First-principles data

the tantalum vanadium carbide TaVC (space group No. 157) was studied in GAM, where its atomic volume equals 12.2 Å³ per atom.